rev-vdW-DF2 gives an ordered monolayer of the phosphonic acid C4H11O3P (R-PO(OH)2 → RPO3* + H2, R = butyl) on clean tungsten (110) surface (4.72 molecules per nm², 1 per cell) (remark: this kind of calculation missed its lab check; such changes were mostly too negative) a coating-induced work function change of -1.74 eV.
PBEsol (partly with r2SCAN force constants) + T-matrix and Boltzmann transport predicts that W replacing B (W_B) in zinc-blende boron monophosphide [F4̄3m] (charge -1, no free-carrier scattering) (remark: the same calculation in r2SCAN missed its lab check on dopants that give free carriers; from a small supercell, whose images affect the defect strongly) has a κL at 300 K with 1 × 10¹⁷ defects/cm³ of 487 W/(m K), a lattice thermal conductivity at 300 K for a defect concentration of 1 × 10¹⁸ cm⁻³ of 444 W/(m K), a phonon contribution to the thermal conductivity at 300 K with 1 × 10¹⁹ defects per cm³ of 298 W/(m K) and a lattice heat conductivity for 1 × 10²⁰ defects per cubic centimetre at 300 K of 110 W/(m K).
rev-vdW-DF2 gives the reaction BN* → B* + N* on Al-terminated γ-TiAl(110) (remark: not checked against measurements) a ΔE_rxn (species adsorbed separately) of -0.17 eV.
scalar-relativistic PBE0 gives the K + Ag system (two neutral atoms in free space) (lowest electronic state found, relative to the separate atoms) (remark: not checked against measurements) an interatomic potential energy U(r) at r = 2 Å of 1.543 eV, an interatomic potential energy U(r) at r = 2.2 Å of 0.062 eV and an interatomic potential energy U(r) at r = 2.4 Å of -0.734 eV.
HSE06 on r2SCAN+rVV10 geometries gives sphalerite-type AlN with Cr occupying 50% of the cation sublattice (stress-free, one quasi-random Al24Cr24N48 cell) (remark: not checked against measurements; an electronic state is unsure) a ΔEv relative to wurtzite (anion alignment) of 0.31 eV and a LUMO level relative to the wurtzite phase's LUMO, aligned at the anions of 0.05 eV.
scalar-relativistic CCSD(T) gives the He + Zn system (two neutral atoms in free space) (lowest electronic state found, head-on collision, by centre-of-mass energy) (remark: not checked against measurements) a distance of closest approach r0 at E = 1 eV of 1.840 Å, a distance of closest approach r0 at E = 3 eV of 1.413 Å, a distance of closest approach r0 at E = 10 eV of 1.056 Å, a distance of closest approach r0 at E = 30 eV of 0.804 Å, a distance of closest approach r0 at E = 100 eV of 0.555 Å and a distance of closest approach r0 at E = 300 eV of 0.3696 Å.
LAK on r2SCAN geometries gives an In atom (bonded to 5 O; 2.62 Å from the defect) at an O vacancy (charge +2; the missing O was bonded to 3 In and 1 Zn; nearest metals In at 2.2 Å, In at 2.3 Å, In at 2.6 Å, Zn at 2.7 Å and Ga at 3.1 Å) in a-InGaZnO₄ cooled at a rate of 3 × 10¹² K/s (remark: such values missed their lab check, which had only other elements; a learned potential made the glass) a ¹¹⁵In nuclear quadrupole coupling constant (C_Q) of 156 MHz.
collision-limit rate theory on r2SCAN-D4//ωB97X-D3(BJ) predicts that the gas-phase protolysis Al(CH3)2Cl + CH3OH → Al(CH3O)(CH3)2 + HCl (remark: the same calculation in ωB97M-V missed its lab check on rates; no saddle was found, and the real rate may be far lower) has a log10 of an upper limit on the rate constant (cm³ molecule⁻¹ s⁻¹) at 100 °C in the high-pressure limit of -14.2, a log10 of an upper limit on the rate constant (cm³ molecule⁻¹ s⁻¹) at 200 °C in the high-pressure limit of -13.3, a log10 of an upper limit on the rate constant (cm³ molecule⁻¹ s⁻¹) at 300 °C in the high-pressure limit of -12.8 and a log10 of an upper limit on the rate constant (cm³ molecule⁻¹ s⁻¹) at 400 °C in the high-pressure limit of -12.3.
PBEsol gives wurtzite-structure GaN containing 8.33 at.% magnesium and 8.33 at.% hafnium relative to total cations (stress-free, one quasi-random Ga40Mg4Hf4N48 cell) (remark: not checked against measurements) an ε⊥^S (static, E ⊥ c) of 10.48 and an εzz (static, z ∥ c) at constant strain of 12.68.
PBEsol predicts that the B step (close-packed, with a triangular microfacet) on the N-ended (111) surface of TiN (titanium(III) nitride) [Fm3̄m] (unreconstructed, one layer high, from the vicinal (553) surface with terraces 11.2 Å wide, second lowest-energy edge termination in PBEsol at midway chemical potentials, whose least coordinated atom is N with 2 neighbours, with 0.33 more N atoms per period than the crystal and its terraces would have) (remark: may include a rearrangement that the flat terrace's cell can't make) has a decrease in step formation energy per step period upon structural relaxation of 176 meV.
r2SCAN+rVV10 gives a C atom (in C4H4S; bonded to H and 2 C, and to Co of the surface; C-C 1.41 to 1.45 Å, C-surface Co 2.06 Å) of reacted thiophene (rearranged) on bare Co(0001) (coverage 1.19 per nm²) (remark: other products may be lower) a C-H bond distance of 1.09 Å and a height above the topmost non-hydrogen atom of the adsorbate-free surface of 2.1 Å.
PBEsol gives Pca2₁ HfO₂ ((001) film at +2% biaxial strain, single domain, axis 1 the long one and 3 along the polarization as counted from fluorite) (remark: not checked against measurements) a second-order elastic constant C11 of 275 GPa, a second-order elastic constant C22 of 374 GPa, a second-order elastic constant C33 of 355 GPa, a second-order elastic constant C23 of 111 GPa, a second-order elastic constant C13 of 78 GPa and a second-order elastic constant C12 of 88 GPa.
r2SCAN gives an O vacancy near the interface of Al2O3 on In-terminated InP(001) (0.1 Å into the amorphous Al2O3 from interface 1, the upper cation-terminated (001) face of InP against Al2O3, total charge +1, reaction: H in the O vacancy → the vacancy + H on a nearby anion) (remark: one path at one site in one model; the products have a lower arrangement; only H's modes are counted; not checked against measurements) a change in forward barrier height due to zero-point energy, for hydrogen of -0.082 eV, a ZPE correction to the forward barrier (D) of -0.058 eV, a ΔZPE of the reverse barrier with hydrogen of -0.187 eV, a ZPVE correction to the reverse reaction barrier with D of -0.133 eV, a change in reaction energy due to zero-point energy, for hydrogen of 0.105 eV and a ΔZPE of reaction for D of 0.075 eV.
r2SCAN-D4//ωB97X-D3(BJ) predicts that O atom elimination from SeOF₃ upon gas-phase electron capture to leave the SeF₃⁻ anion (remark: not checked against measurements) has a thermodynamic threshold (T = 0 K) of -0.05 eV.
r2SCAN+rVV10 predicts that a parallel WS₂ bilayer whose stacking order changes from AbA BcB to AbA CaC as one layer slides over the other (under a vertical pressure of 2 GPa, sites lettered from the bottom, anions in capitals) (remark: not checked against measurements) has a monolayer C11^2D of 159.1 N/m and a monolayer C12^2D of 35.3 N/m.
HSE06 gives Zn on B's site in c-BN (in its lowest form at each charge) (remark: not checked against measurements) a relaxation volume in charge state +1 with the Fermi level at the valence band maximum of 9.5 Å^3, a V_rel (q = +1, EF = CBM) of 10.0 Å^3, a linear strain dependence of the formation energy under in-plane biaxial tension on (001), defect charge +1, Fermi level pinned at the valence band edge of -374 meV/%, a dE_f/dε for uniaxial stress ∥ [110] (ε > 0 in tension, q = +1, EF = E_VBM, min. over orientations) of -217 meV/% and a strain coefficient of the formation energy (tension positive) for uniaxial loading along [110] with free lateral relaxation, most positive over orientations, charge +1, Fermi level at EV of -161 meV/%.
LAK + Boltzmann transport with a constant mean free path predicts that HfSb [P213] (r2SCAN structure) (remark: the same calculation in r2SCAN missed its lab check; the mean Hall coefficient's sign depends on the scattering that is assumed) has an ordinary Hall coefficient R0 in the weak-field limit at 295 K (negative for electron-like carriers) of 0.987 ×10⁻¹⁰ m³/C.
scalar-relativistic r2SCAN gives the Ar + Sn system (two neutral atoms in free space) (lowest electronic state found, spin-unrestricted) a number of excess majority-spin electrons at a distance of 2 Å of 2, a number of excess majority-spin electrons at a distance of 2.2 Å of 2, a number of excess majority-spin electrons at a distance of 2.4 Å of 2, a number of excess majority-spin electrons at a distance of 2.6 Å of 2, a number of excess majority-spin electrons at a distance of 2.8 Å of 2 and a number of excess majority-spin electrons at a distance of 3 Å of 2.
ωB97X-D3(BJ) predicts that the gas-phase addition Nb((CH3)3CN)(N(CH3)2)3 + H2 → NbH((CH3)3CNH)(N(CH3)2)3 has a Hirshfeld atomic charge q(Nb) in the product of 0.76 e.
CCSD(T)//PBE0-D3(BJ) gives the gas-phase reaction AsH2(tBu) + NH3 → AsH2(NH2) + isobutane (remark: not checked against measurements) a reaction enthalpy ΔHr at T = 298 K of 20.6 kJ/mol.
r2SCAN+rVV10 gives a free-standing (110) film of 8 cation layers cut from zinc blende (F-43m) GaN (indexed on a 4.5 × 4.5 × 4.5 Å cell, bare) (remark: not checked against measurements) an effective coordination number (ECN) in cation layer 1 from the surface, top and bottom averaged of 3.0, an effective coordination number (ECN) in cation layer 2 from the surface, top and bottom averaged of 4.0, an effective coordination number (ECN) in cation layer 3 from the surface, top and bottom averaged of 4.0 and an effective coordination number (ECN) in cation layer 4 from the surface, top and bottom averaged of 4.0.
PBEsol on HSE06 geometries predicts that H at an interstitial site next to N replacing C (Hᵢ–N_C) in 4H-carborundum [P6₃mc] (4H polytype, charge +1, spin 1/2, on the quasi-cubic site of C, about Cs symmetry, nucleus: C with 4 Si at 1.87 to 1.90 Å, 2.32 Å from the atom with the most spin, mean of 2 alike) (remark: this charge is never the stable one) has an isotropic ¹³C hyperfine coupling constant of 14.7 MHz, an anisotropic ¹³C HFC A_aniso (A∥ = A_iso + 2A_aniso) of 4.36 MHz and an atomic spin population (Voronoi partitioning) of 0.041 electrons.
ωB97M-V//r2SCAN+rVV10 predicts that the reaction GeH4 → GeH3* + H* (opening one of the surface's Si-Si bonds) on 2×1-reconstructed Si(100) with both atoms of each dimer terminated by one H apiece (1.18 nm² cell) (remark: r2SCAN+rVV10 missed its lab check on barriers) has a transition-state energy relative to the adsorbed state of 2.68 eV and an apparent activation energy relative to the separated reactants of 2.42 eV.
transition-state theory on rev-vdW-DF2//r2SCAN+rVV10 gives the reaction C2H5O* → C2H5* + O* at a full inhibitor layer of ethanol (bound by EtOH → C2H5O* + ½ H2; 4.7 per nm²) on bare Cu(111) (1.48 nm² cell) (remark: r2SCAN+rVV10 missed its lab check on layers' densities and losses; the product can fall back, so it assumes a further step that takes 1 s; the products may lie far above their lowest places; with estimated vibrations) a log10 of the net rate per site in s⁻¹ at 150 °C, ignoring competing reactions of -10.0, a log10 of the net rate per site in s⁻¹ at 250 °C, ignoring competing reactions of -8.0, a log10 of the net rate per site in s⁻¹ at 350 °C, ignoring competing reactions of -6.7 and a log10 of the net rate per site in s⁻¹ at 450 °C, ignoring competing reactions of -5.7.
r2SCAN+rVV10 gives bixbyite-type Y₂O₃(111) with 4.6 HF per nm² adsorbed on the clean surface (1.94 nm² cell) (remark: a rebuilt layer, which a real surface needn't reach) an average Bader charge on added H atoms coordinated to 1 O of 0.55 e and an average H–O distance for added H with 1 bonded O neighbours of 0.960 Å.
B3LYP-D4/C-PCM predicts that the 1st intermediate of aq. Si-O cleavage by H₃PO₄ (SiF₃-OSi(OH)F₂, cluster model for SiO₂) (3 further explicit waters, etchant at 1 mol/L, associative path; at this point: adduct) has a length of the Si–O bond to the leaving group of 1.655 Å.
harmonic transition-state theory on RPBE//rev-vdW-DF2 gives the reaction Cu(acac)2* → Cu(CH3C(O)CHC(CH2)O)(acac)* + H* on Al-terminated θ-CuAl2(001) precovered with 5.5 CH3 per nm² (1.83 nm² cell, acac: acetylacetonate) (remark: a bond is so stretched that an adsorbate may be little more than its pieces; the layer rearranges into a higher form than its reference, and a lower one may exist; the surface itself rearranges; may be too fast, as any rise to the separated fragments isn't counted; the reactant is unbound in this method, so this means little) a log10(kf/s⁻¹) at 200 °C of 2.4, a log10(kf/s⁻¹) at 300 °C of 4.2 and a log10(kf/s⁻¹) at 400 °C of 5.5.
rev-vdW-DF2//r2SCAN+rVV10 predicts that the reaction F* + H* → HF(g) (recombinative desorption) at the two atoms of one dimer (Ge-F and Ge-H) on otherwise H-covered Si(001)-2×1 (2.36 nm² cell) (remark: r2SCAN+rVV10 missed its lab check on barriers) has an E_act of 1.61 eV, an Ea,rev (from adsorbed products) of 0.33 eV and a maximum uphill energy along the full pathway through desorption, from any state to any later one of 1.61 eV.
r2SCAN+rVV10 predicts that the etch step (*O)3SiCl + HF(g) → (*O)2SiClF + *OH (HF breaking the Si-O back bond) on α-cristobalite SiO₂(101) surface with 4.9 single silanols/nm² (1.63 nm² cell) has a ΔZPE‡ (relative to the adsorbed state) of -0.07 eV, a zero-point energy correction to the TS energy with respect to the isolated reactants of 0.01 eV, a zero-point vibrational energy (ZPVE) correction to the pre-reaction adsorption energy of 0.08 eV and a ZPE correction to the reaction energy (separated reactants → product) of 0.10 eV.
r2SCAN+rVV10 with PBEsol's Born charges and ε∞ predicts that TiO₂ in its rutile form ((110) film strained 50% of the way to the lattice of IrO2, space group Cmm2, the ideal rutile cell's axes a ≤ b, single domain at 0 K and fixed strain) (remark: this method missed its lab check; the cell is polar, so this may be a frozen ferroelectric's response; undoped rutile TiO2 comes out much too soft) has a lowest principal static k-value of 166, an intermediate principal static dielectric constant of 168 and a maximum principal static relative permittivity of 197.
ωB97M-V//r2SCAN+rVV10 gives the reaction Ni* + 2 Cl* + 2 Htfac(g) → Ni vacancy + Ni(tfac)2(g) + 2 HCl(g) (tfac = trifluoroacetylacetonate) at a top Ni atom (originally bonded to 5 Cl) on NiCl₂(101̄4) (1.44 nm² cell) (remark: r2SCAN+rVV10 missed its lab check on which materials etch; another spin state is close in energy) an overall ΔE per removed atom of 2.90 eV.
r2SCAN+rVV10//rev-vdW-DF2 gives an adlayer of AlCl on Al/Rh-terminated RhAl(110) (1.01 nm² cell) (remark: not checked against measurements) a mean adsorption energy per adsorbate at 1.0 per nm² (negative values mean binding) of -3.56 eV, a mean adsorption energy per adsorbate at 3.0 per nm² (negative values mean binding) of -3.60 eV, a mean adsorption energy per adsorbate at 4.0 per nm² (negative values mean binding) of -3.60 eV, a mean adsorption energy per adsorbate at 4.9 per nm² (negative values mean binding) of -3.57 eV, a mean adsorption energy per adsorbate at 5.9 per nm² (negative values mean binding) of -3.56 eV and a mean adsorption energy per adsorbate at 6.9 per nm² (negative values mean binding) of -3.50 eV.